crystal & space group & theory & remark & E$_{f}$ [eV atom⁻¹] \\
\hline
Ti2SSeTe2 & Pm & optB88-vdW & - & -1.09 \\
intermetallic TaMo$_{2}$ & P4/mmm & HSE & doubtful: it includes the strain energy of another functional's geometry & -0.17 \\
intermetallic Au$_{5}$Li & P4/mmm & r2SCAN+rVV10 & - & -0.16 \\
intermetallic Li$_{3}$ScBi$_{2}$ & P$\bar{3}$m1 & r²SCAN & - & -0.70 \\
La3YSb4 & Cmmm & HSE & - & -1.48 \\
Cs$_{2}$Ag$_{2}$SeTe & P4mm & SevenNet-0 (machine-learned potential) & - & -0.67 \\
LiHfRhSn & F-43m & HSE & - & -0.90 \\
Mn$_{6}$Zn$_{2}$CN & Fm$\bar{3}$m & r²SCAN & - & -0.27 \\